Simulation summary

| Compound | Symmetry | System | Functional | Result |
|---|---|---|---|---|
| orthorhombic Sc4InN5 | Immm, No. 71 | -1.2% uniaxial deformation along [001] | r2SCAN | longest N–X distance (X = first-shell neighbor) 2.314 Å; mean strain normal to the load axis 0.251 % |
| orthorhombic ZrTi3V2N6 | Pmm2, No. 25 | -0.8% (001) biaxial strain | PBEsol | longest N–X distance (X = first-shell neighbor) 2.217 Å; strain perpendicular to the (001) plane 0.605 % |